Relaxed structures from a DFT study of these cases:
- an O vacancy with added F near the interface of amorphous ZrO2 on amorphous Al2O3
- an O vacancy near the interface of amorphous ZrO2 on amorphous Al2O3

They can include metastable forms and reference structures, such as a clean host or a free molecule. Learned potentials proposed many of the starting structures, and made any amorphous part.

A periodic cell (Al52FO157Zr40, net moment 1 μB), relaxed in r2SCAN:
250
Lattice="11 0 0 0 11 0 0 0 23.5601" pbc="T T T"
Al 7.736 5.637 0.034
O 0.709 4.487 0.094
Al 3.296 7.112 0.106
Zr 0.028 6.537 0.168
Zr 4.616 2.21 0.433
Zr 1.112 9.438 0.376
O 9.605 3.072 0.452
O 7.081 7.199 0.529
O 2.311 0.119 0.567
O 3.739 5.388 0.556
Zr 8.132 1.784 0.871
O 10.091 8.281 1.036
Zr 8.016 8.873 1.071
Zr 4.473 9.957 1.073
O 1.675 7.537 1.281
O 4.375 7.752 1.448
O 8.582 10.915 1.424
O 0.844 1.915 1.628
O 7.402 4.911 1.64
O 6.308 9.789 1.77
Zr 5.379 5.748 1.913
O 4.333 1.026 1.999
O 4.952 3.624 2.005
Zr 10.968 3.784 2.094
O 10.278 5.875 2.113
O 0.745 9.794 2.381
O 6.944 1.59 2.632
Zr 2.053 0.575 2.747
O 3.315 9.842 2.749
O 1.596 4.271 3.046
Zr 10.618 8.028 3.043
O 8.492 8.908 3.117
Zr 2.971 7.902 3.279
O 9.434 3.435 3.364
O 3.921 6.115 3.398
O 6.617 6.703 3.388
Zr 8.316 5.28 3.518
Zr 7.435 10.757 3.473
Zr 5.157 2.371 3.601
O 1.238 7.052 3.929
O 9.079 0.751 4.143
O 3.262 1.573 4.102
O 6.783 3.896 4.197
O 0.95 0.76 4.445
O 9.388 6.954 4.425
O 6 9.553 4.444
Zr 2.596 4.968 4.563
O 4.306 3.862 4.735
Zr 7.417 7.922 4.851
Zr 8.32 2.561 4.963
O 10.87 8.979 4.956
O 6.443 1.449 5.207
O 3.405 8.337 5.241
Zr 10.368 10.868 5.468
O 1.715 3.408 5.649
O 8.394 9.739 5.593
O 7.493 5.955 5.684
Zr 2.318 1.448 5.944
Zr 5.784 4.716 5.96
Zr 10.884 7.17 6.051
Zr 4.763 9.489 6.129
O 1.582 5.926 6.16
O 4.125 0.455 6.308
O 9.981 1.971 6.268
O 10.183 5.191 6.306
O 4.16 5.909 6.458
O 7.617 3.464 6.724
O 6.483 8.324 6.655
O 1.29 10.911 6.758
O 4.8 3.297 7.226
Zr 0.733 4.176 7.244
Zr 5.771 1.481 7.395
O 1.095 8.127 7.425
Zr 8.451 5.24 7.508
Zr 7.8 9.71 7.548
O 9.906 10.464 7.541
Zr 2.901 6.947 7.572
O 9.349 7.367 7.628
O 7.771 0.817 7.703
O 1.563 2.37 7.941
O 5.81 10.393 7.899
O 6.395 5.357 7.972
O 3.741 8.78 7.996
Zr 9.541 1.627 8.233
O 9.985 3.752 8.42
Zr 0.717 9.904 8.385
O 1.534 5.566 8.572
O 3.99 1.061 8.923
Zr 5.08 4.306 9.032
O 6.172 2.509 9.206
O 10.981 0.75 9.518
O 8.591 5.615 9.545
O 4.013 6.176 9.482
O 8.386 9.299 9.482
Zr 4.348 10.103 9.512
Zr 2.26 1.845 9.786
O 3.203 3.703 9.803
O 2.177 10.444 9.818
Zr 9.472 7.483 9.868
O 0.072 8.75 10.002
O 8.918 2.195 10.129
O 5.777 8.511 10.193
Zr 2.089 5.376 10.511
O 5.894 0.01 10.633
O 0.811 3.731 10.632
Zr 9.578 4.074 10.586
O 2.233 7.452 10.669
Zr 5.623 1.941 11.079
O 5.587 4.1 11.073
O 10.656 6.084 11.062
Zr 4.433 7.363 11.161
Zr 7.296 9.635 11.178
Zr 10.166 0.893 11.451
O 3.715 1.631 11.483
Zr 1.603 9.198 11.459
O 3.733 9.275 11.457
O 8.466 7.85 11.59
O 1.288 1.458 11.767
O 8.225 0.353 11.947
O 8.245 4.495 12.128
O 10.165 2.762 12.276
Al 6.522 4.872 12.279
O 3.272 5.833 12.278
O 6.143 6.602 12.253
O 10.925 10.144 12.293
Al 0.865 3.214 12.364
Al 10.649 6.252 12.826
Al 2.732 1.258 12.93
O 6.453 2.105 12.936
Al 7.554 7.377 13.119
F 0.732 7.61 13.074
O 0.659 4.846 13.197
O 6.984 9.124 13.166
O 2.109 10.442 13.379
Al 8.099 1.348 13.52
O 2.205 2.947 13.536
O 9.064 6.318 13.696
O 4.199 0.667 13.882
O 9.802 0.75 13.879
Al 3.073 6.376 13.925
O 6.639 4.621 14.034
Al 8.409 4.554 14.138
O 3.578 8.109 14.101
Al 0.3 10.677 14.053
Al 5.612 1.533 14.414
Al 3.571 9.988 14.415
O 8.639 2.827 14.465
O 7.024 0.476 14.725
O 4.525 5.86 14.776
Al 6.88 9.711 14.836
Al 1.521 4.053 14.858
O 6.81 7.345 14.919
O 0.874 1.189 15.048
Al 10.218 2.115 15.09
O 2.024 5.782 15.241
Al 4.985 7.586 15.23
Al 5.52 4.586 15.369
O 5.189 9.486 15.392
O 10.829 9.636 15.401
O 10.827 3.828 15.473
O 5.255 2.826 15.578
O 8.241 9.191 15.838
O 8.425 5.198 15.971
O 3.015 10.691 15.956
Al 8.217 7.321 16.104
Al 2.191 1.273 16.227
O 2.383 3.141 16.17
O 9.992 7.072 16.374
O 9.665 1.223 16.52
Al 10.23 5.171 16.606
Al 9.339 10.422 16.557
Al 0.069 8.45 16.692
O 4.353 7.415 16.872
Al 2.25 6.214 17.006
O 5.895 4.886 17.103
Al 4.337 10.26 17.177
O 5.254 0.719 17.348
Al 5.512 2.38 17.342
O 1.636 7.889 17.337
Al 7.675 4.629 17.532
O 0.71 5.473 17.523
O 7.253 2.822 17.554
O 7.377 7.16 17.689
Al 8.536 1.652 17.775
O 10.358 9.683 17.825
O 8.038 10.976 17.819
O 2.482 1.494 17.933
Al 2.543 3.336 17.964
Al 5.638 7.627 18.039
O 9.567 4.333 18.09
O 3.206 5.146 18.051
O 5.582 9.358 18.201
O 2.993 10.032 18.406
O 4.408 3.134 18.585
Al 4.91 4.957 18.654
Al 2.146 8.62 18.885
Al 6.942 10.207 18.924
O 1.154 3.517 19.119
Al 0.148 5.033 19.22
O 7.626 5.097 19.265
O 9.142 2.043 19.352
O 5.309 6.565 19.372
Al 10.688 10.348 19.445
Al 2.684 0.467 19.458
Al 8.034 6.928 19.466
O 9.771 6.805 19.634
O 0.857 0.599 19.741
O 7.712 8.818 19.71
Al 8.807 3.818 19.796
O 0.686 8.953 19.836
O 1.155 6.215 20.15
O 3.062 7.897 20.174
O 6.699 0.411 20.271
Al 0.988 2.276 20.375
O 2.743 1.979 20.457
O 5.342 4.407 20.455
Al 3.973 3.188 20.598
Al 0.026 7.516 20.603
O 9.445 10.769 20.596
Al 8.259 1.261 20.747
O 10.253 4.247 20.727
O 3.741 10.61 20.768
Al 2.711 6.292 21.021
O 7.834 3.025 21.075
Al 5.726 6.051 21.199
O 7.272 6.927 21.165
O 2.98 4.505 21.345
Al 7.254 8.657 21.414
Al 3.967 8.852 21.4
Al 5.272 0.255 21.454
O 5.063 2.193 21.601
O 5.67 9.34 21.672
Al 6.376 3.428 21.877
O 4.333 6.929 21.949
O 0.424 2.382 22.067
O 0.059 8.044 22.297
Al 9.495 10.609 22.357
O 8.425 0.986 22.518
Al 10.331 3.838 22.524
O 6.385 5.039 22.608
O 8.386 9.26 22.611
O 1.954 6.34 22.663
O 9.392 5.485 22.958
Al 2.486 4.527 23.118
O 3.116 8.9 23.051
O 0.048 10.938 23.07
O 5.083 0.308 23.23
O 2.744 2.746 23.416
Al 1.248 1.501 23.466
O 6.565 2.662 23.531

A periodic cell (Al52FO157Zr40, charge +1), relaxed in r2SCAN:
250
Lattice="11 0 0 0 11 0 0 0 23.5601" pbc="T T T"
O 0.685 4.484 0.146
Al 3.264 7.111 0.103
Zr 10.998 6.536 0.163
Zr 4.62 2.211 0.425
Zr 1.095 9.447 0.373
O 9.585 3.067 0.518
O 7.037 7.215 0.505
O 2.296 0.129 0.569
O 3.713 5.393 0.574
Zr 8.116 1.749 0.806
O 10.065 8.275 1.035
Zr 8 8.879 1.053
Zr 4.465 9.956 1.065
O 1.619 7.536 1.308
O 4.35 7.755 1.442
O 8.576 10.898 1.412
O 7.418 4.975 1.6
O 0.834 1.929 1.655
O 6.295 9.784 1.774
Zr 5.346 5.778 1.887
O 4.333 1.037 1.999
O 4.991 3.645 2.005
O 10.195 5.847 2.113
Zr 10.991 3.787 2.161
O 0.735 9.822 2.377
O 6.951 1.593 2.588
O 3.308 9.851 2.741
Zr 2.071 0.593 2.755
Zr 10.629 8.077 3.035
O 1.606 4.308 3.082
O 8.498 8.922 3.111
Zr 2.971 7.92 3.298
Zr 8.303 5.355 3.391
O 3.936 6.137 3.398
O 6.646 6.715 3.385
Zr 7.446 10.768 3.45
Zr 5.191 2.377 3.589
O 9.497 3.618 3.59
O 1.228 7.072 3.978
O 9.092 0.777 4.145
O 3.289 1.614 4.102
O 6.944 3.933 4.209
O 0.963 0.805 4.44
O 9.412 6.973 4.395
O 6.036 9.585 4.45
Zr 2.665 4.967 4.609
O 4.408 3.897 4.718
Zr 7.469 7.953 4.874
O 10.892 9.013 4.936
Zr 8.36 2.514 5.016
O 6.504 1.465 5.183
O 3.438 8.39 5.217
Zr 10.399 10.887 5.497
O 8.433 9.766 5.608
O 1.791 3.448 5.712
O 7.572 5.986 5.683
Zr 2.341 1.474 5.95
Zr 5.854 4.775 5.971
Zr 0.005 7.182 5.997
Zr 4.793 9.534 6.135
O 1.684 5.944 6.196
O 4.142 0.502 6.331
O 9.989 1.942 6.299
O 10.284 5.231 6.343
O 4.234 5.96 6.443
O 7.715 3.492 6.72
O 6.521 8.356 6.659
O 1.302 10.928 6.73
O 4.878 3.366 7.23
Zr 0.824 4.237 7.35
O 1.146 8.158 7.409
Zr 5.8 1.532 7.461
Zr 8.531 5.268 7.514
Zr 2.969 6.974 7.622
O 9.412 7.399 7.615
Zr 7.832 9.752 7.559
O 9.935 10.474 7.57
O 7.812 0.856 7.762
O 5.85 10.429 7.878
O 1.605 2.369 7.966
O 6.474 5.411 7.951
O 3.771 8.84 7.998
Zr 9.58 1.677 8.302
O 10.038 3.794 8.44
Zr 0.769 9.955 8.389
O 1.6 5.636 8.648
O 4.104 1.137 8.978
Zr 5.152 4.397 9.048
O 6.25 2.579 9.183
O 8.632 5.674 9.541
O 4.056 6.3 9.468
O 8.395 9.239 9.494
Zr 4.411 10.153 9.521
O 10.966 0.758 9.564
Zr 9.553 7.528 9.721
Zr 2.323 1.922 9.824
O 3.315 3.738 9.834
O 2.219 10.522 9.79
O 0.165 8.737 9.973
O 9.014 2.3 10.229
O 5.835 8.602 10.221
O 6.015 0.078 10.588
O 0.886 3.742 10.563
Zr 9.681 4.198 10.659
Zr 2.192 5.418 10.669
O 5.753 4.117 11.026
O 2.269 7.464 10.966
Zr 5.645 1.992 11.058
O 10.612 6.157 11.091
Zr 4.471 7.465 11.232
Zr 7.351 9.699 11.203
O 3.766 9.416 11.434
Zr 10.218 1.072 11.531
O 3.762 1.663 11.545
Zr 1.637 9.293 11.477
O 1.359 1.537 11.775
O 8.753 7.939 11.769
O 8.264 0.402 11.95
O 3.756 5.75 12.11
O 8.31 4.596 12.187
O 6.265 6.68 12.175
O 10.938 10.259 12.236
Al 6.556 4.949 12.274
O 10.352 3.005 12.401
Al 1.076 3.354 12.358
Al 10.083 6.979 12.559
O 1.495 5.097 12.768
Al 2.756 1.246 12.972
O 6.416 2.056 12.95
F 0.482 7.842 13.059
Al 7.467 7.442 13.209
O 6.927 9.159 13.154
O 2.072 10.435 13.386
Al 8.048 1.32 13.552
O 2.225 2.883 13.672
Al 2.912 6.065 13.687
O 9.816 0.812 13.822
O 8.931 6.458 13.823
O 4.168 0.592 13.924
O 3.488 7.978 13.943
O 6.627 4.635 14.017
Al 0.274 10.685 14.049
Al 8.4 4.556 14.128
Al 5.574 1.473 14.422
Al 3.509 9.903 14.407
O 8.598 2.82 14.458
O 6.987 0.415 14.744
O 4.414 5.725 14.681
O 6.673 7.352 14.926
Al 6.774 9.644 14.871
Al 1.63 3.934 15.035
O 0.835 1.156 15.107
Al 10.205 2.135 15.05
Al 4.803 7.455 15.137
O 10.854 3.867 15.344
Al 5.477 4.538 15.327
O 2.02 5.674 15.262
O 5.063 9.388 15.361
O 10.754 9.614 15.356
O 5.233 2.784 15.56
O 8.189 9.136 15.81
O 8.421 5.172 15.951
Al 8.188 7.257 16.048
O 2.921 10.584 15.967
Al 2.14 1.167 16.297
O 2.421 3.018 16.28
O 9.969 7.054 16.387
O 9.598 1.204 16.456
Al 9.289 10.388 16.517
Al 10.245 5.183 16.583
Al 0.046 8.434 16.663
O 4.232 7.277 16.822
Al 2.301 6.19 16.994
O 5.857 4.855 17.07
Al 4.264 10.203 17.168
O 5.198 0.661 17.285
Al 5.478 2.324 17.32
O 1.602 7.857 17.324
O 7.214 2.788 17.531
Al 7.645 4.6 17.499
O 0.723 5.431 17.516
O 7.337 7.096 17.642
Al 8.492 1.613 17.735
O 10.344 9.691 17.785
O 7.988 10.935 17.784
Al 5.58 7.538 17.947
O 2.443 1.404 17.999
Al 2.546 3.256 18.047
O 9.561 4.309 18.062
O 3.18 5.08 18.102
O 5.538 9.276 18.118
O 2.968 9.978 18.444
O 4.404 3.064 18.598
Al 4.896 4.9 18.648
Al 2.093 8.57 18.881
Al 6.881 10.149 18.872
O 1.121 3.464 19.139
Al 0.13 4.985 19.199
O 7.591 5.05 19.238
O 9.108 2 19.311
O 5.29 6.532 19.339
Al 7.977 6.89 19.431
Al 10.654 10.318 19.421
Al 2.643 0.409 19.512
O 9.71 6.773 19.629
O 7.645 8.773 19.679
O 0.819 0.552 19.811
Al 8.784 3.777 19.768
O 0.628 8.908 19.817
O 6.647 0.362 20.233
O 1.099 6.171 20.167
O 3.011 7.86 20.181
Al 0.946 2.244 20.409
O 2.707 1.953 20.489
O 5.299 4.385 20.454
Al 3.936 3.162 20.625
Al 10.965 7.477 20.591
O 9.393 10.722 20.558
Al 8.212 1.218 20.695
O 10.217 4.188 20.73
O 3.708 10.578 20.8
O 7.786 2.98 21.03
Al 2.659 6.261 21.02
Al 5.68 6.038 21.175
O 7.241 6.894 21.164
O 2.947 4.484 21.373
Al 7.221 8.632 21.392
Al 3.934 8.816 21.398
Al 5.251 0.223 21.452
O 5.037 2.17 21.612
O 5.639 9.312 21.682
Al 6.349 3.417 21.846
O 4.297 6.914 21.948
O 0.405 2.38 22.111
O 0.015 8.016 22.287
Al 9.482 10.578 22.313
O 8.41 0.96 22.474
Al 10.303 3.825 22.55
O 6.338 5.026 22.593
O 8.358 9.242 22.591
O 1.922 6.329 22.678
O 9.371 5.471 22.942
Al 2.457 4.521 23.142
O 3.081 8.889 23.058
O 0.018 10.92 23.063
O 5.094 0.304 23.235
Al 1.241 1.511 23.489
O 2.737 2.749 23.451
O 6.56 2.675 23.51
Al 7.701 5.674 23.512

A periodic cell (Al52FO157Zr40, charge +1), relaxed in r2SCAN:
250
Lattice="11 0 0 0 11 0 0 0 23.5601" pbc="T T T"
O 0.694 4.489 0.139
Al 3.268 7.117 0.092
Zr 0.008 6.539 0.161
Zr 4.616 2.223 0.418
Zr 1.104 9.444 0.375
O 9.597 3.074 0.518
O 7.053 7.228 0.511
O 2.306 0.127 0.576
O 3.714 5.393 0.559
Zr 8.12 1.762 0.824
O 10.078 8.272 1.043
Zr 8.014 8.891 1.065
Zr 4.468 9.962 1.058
O 1.646 7.533 1.286
O 4.359 7.757 1.428
O 8.583 10.908 1.426
O 7.429 4.968 1.585
O 0.839 1.922 1.655
O 6.298 9.796 1.773
Zr 5.346 5.773 1.869
O 4.33 1.045 1.994
O 4.993 3.647 1.997
Zr 10.993 3.78 2.15
O 10.203 5.845 2.111
O 0.75 9.8 2.388
O 6.952 1.592 2.597
O 3.325 9.848 2.746
Zr 2.077 0.582 2.756
Zr 10.633 8.053 3.044
O 1.618 4.303 3.053
O 8.491 8.916 3.115
Zr 2.967 7.91 3.277
Zr 8.296 5.337 3.377
O 3.935 6.128 3.379
O 6.645 6.693 3.371
Zr 7.426 10.757 3.461
Zr 5.18 2.365 3.578
O 9.489 3.594 3.569
O 1.233 7.058 3.932
O 3.288 1.594 4.107
O 9.079 0.75 4.161
O 6.941 3.92 4.205
O 9.389 6.951 4.393
O 6.019 9.549 4.449
O 0.971 0.762 4.452
Zr 2.658 4.965 4.585
O 4.403 3.888 4.7
Zr 7.448 7.932 4.868
Zr 8.348 2.502 5.01
O 10.882 8.975 4.954
O 6.484 1.441 5.162
O 3.418 8.332 5.226
Zr 10.397 10.854 5.487
O 8.426 9.719 5.606
O 1.786 3.406 5.655
O 7.522 5.98 5.703
Zr 2.341 1.431 5.96
Zr 5.841 4.73 5.97
Zr 10.912 7.152 6.035
Zr 4.776 9.473 6.136
O 1.613 5.915 6.151
O 4.151 0.441 6.292
O 10.015 1.958 6.268
O 10.205 5.182 6.3
O 4.184 5.897 6.438
O 7.694 3.472 6.709
O 6.5 8.322 6.66
O 1.305 10.886 6.754
O 4.85 3.288 7.205
Zr 0.756 4.165 7.24
Zr 5.765 1.458 7.432
O 1.112 8.109 7.417
Zr 8.491 5.27 7.527
Zr 2.919 6.933 7.58
O 9.374 7.35 7.63
Zr 7.815 9.712 7.56
O 9.923 10.461 7.55
O 7.786 0.825 7.669
O 1.566 2.35 7.93
O 5.824 10.379 7.909
O 6.425 5.336 7.973
O 3.754 8.767 7.99
Zr 9.562 1.629 8.247
O 10.013 3.753 8.426
Zr 0.733 9.887 8.395
O 1.551 5.552 8.564
O 3.99 1.042 8.896
Zr 5.098 4.29 9.035
O 6.176 2.484 9.213
O 10.996 0.746 9.521
O 4.033 6.161 9.474
O 8.397 9.296 9.486
Zr 4.354 10.089 9.523
O 8.603 5.615 9.559
Zr 2.264 1.835 9.789
O 3.219 3.688 9.778
O 2.187 10.432 9.822
Zr 9.484 7.478 9.887
O 0.087 8.74 10.004
O 8.925 2.189 10.124
O 5.785 8.504 10.192
Zr 2.108 5.365 10.51
O 5.897 0.003 10.629
O 0.836 3.72 10.633
Zr 9.593 4.069 10.598
O 2.25 7.443 10.653
Zr 5.638 1.93 11.103
O 5.6 4.087 11.072
O 10.669 6.074 11.069
Zr 4.447 7.353 11.164
Zr 7.301 9.629 11.186
Zr 10.173 0.883 11.46
O 3.723 1.62 11.473
Zr 1.614 9.182 11.47
O 3.743 9.264 11.46
O 8.478 7.849 11.6
O 1.299 1.448 11.766
O 8.224 0.354 11.945
O 8.254 4.482 12.126
O 6.155 6.592 12.249
O 10.179 2.757 12.27
Al 6.533 4.862 12.282
O 3.279 5.821 12.272
O 10.934 10.135 12.29
Al 0.881 3.204 12.367
Al 10.66 6.239 12.835
Al 2.743 1.247 12.93
O 6.457 2.1 12.951
Al 7.561 7.368 13.126
F 0.749 7.6 13.067
O 0.672 4.834 13.201
O 6.985 9.115 13.167
O 2.114 10.433 13.381
Al 8.103 1.339 13.529
O 2.217 2.933 13.541
O 9.071 6.305 13.697
O 4.212 0.653 13.873
O 9.812 0.746 13.868
Al 3.075 6.364 13.922
O 6.646 4.612 14.037
Al 8.416 4.545 14.15
O 3.58 8.097 14.095
Al 0.306 10.67 14.056
Al 5.615 1.52 14.428
Al 3.578 9.978 14.418
O 8.646 2.818 14.465
O 7.03 0.463 14.731
O 4.53 5.848 14.769
Al 6.878 9.698 14.841
Al 1.525 4.046 14.862
O 6.812 7.336 14.919
O 0.873 1.182 15.053
Al 10.223 2.108 15.093
O 2.028 5.775 15.242
Al 4.983 7.573 15.229
Al 5.522 4.576 15.369
O 5.187 9.473 15.393
O 10.825 9.626 15.394
O 10.828 3.823 15.476
O 5.255 2.816 15.585
O 8.237 9.18 15.845
O 8.425 5.188 15.979
O 3.02 10.695 15.956
Al 8.215 7.313 16.11
Al 2.188 1.271 16.233
O 2.385 3.136 16.174
O 9.99 7.064 16.376
O 9.656 1.213 16.516
Al 10.232 5.168 16.61
Al 9.334 10.413 16.557
Al 0.067 8.442 16.685
O 4.344 7.392 16.87
Al 2.257 6.214 17.007
O 5.889 4.877 17.108
Al 4.326 10.265 17.187
O 1.634 7.886 17.335
O 5.258 0.715 17.362
Al 5.508 2.378 17.351
Al 7.669 4.629 17.54
O 0.713 5.469 17.524
O 7.251 2.82 17.561
O 7.368 7.148 17.692
Al 8.528 1.643 17.773
O 10.358 9.675 17.818
O 8.036 10.964 17.828
O 2.471 1.492 17.94
Al 2.533 3.336 17.967
Al 5.629 7.62 18.035
O 9.569 4.342 18.106
O 3.199 5.143 18.064
O 5.563 9.35 18.2
O 2.978 10.036 18.412
O 4.397 3.127 18.594
Al 4.903 4.953 18.654
Al 2.134 8.619 18.881
Al 6.924 10.2 18.921
O 1.149 3.514 19.127
Al 0.143 5.024 19.218
O 9.136 2.039 19.349
O 7.616 5.091 19.277
O 5.309 6.564 19.378
Al 10.682 10.346 19.432
Al 2.662 0.47 19.465
Al 8.013 6.92 19.476
O 9.746 6.81 19.651
O 7.667 8.8 19.72
O 0.837 0.605 19.752
Al 8.806 3.814 19.801
O 0.679 8.954 19.84
O 1.133 6.214 20.153
O 3.05 7.89 20.169
O 6.683 0.403 20.274
Al 0.964 2.283 20.39
O 2.72 1.976 20.477
O 5.325 4.406 20.455
Al 3.951 3.185 20.592
Al 0.009 7.519 20.6
O 9.428 10.752 20.576
Al 8.246 1.254 20.73
O 10.253 4.224 20.742
O 3.726 10.609 20.773
Al 2.688 6.287 21.015
O 7.822 3.019 21.075
Al 5.695 6.055 21.193
O 7.261 6.913 21.202
O 2.964 4.503 21.353
Al 7.229 8.652 21.426
Al 3.945 8.853 21.395
Al 5.257 0.256 21.451
O 5.043 2.195 21.602
O 5.647 9.337 21.698
Al 6.355 3.434 21.855
O 4.305 6.931 21.954
O 0.411 2.385 22.097
O 0.041 8.045 22.3
Al 9.501 10.594 22.329
O 8.435 0.976 22.499
Al 10.315 3.83 22.553
O 6.334 5.04 22.613
O 8.378 9.26 22.607
O 1.926 6.334 22.662
O 9.381 5.481 22.941
O 3.086 8.904 23.049
Al 2.462 4.526 23.122
O 0.038 10.935 23.073
O 5.085 0.321 23.232
O 2.733 2.753 23.436
Al 1.244 1.508 23.483
O 6.562 2.673 23.512
Al 7.712 5.692 23.508
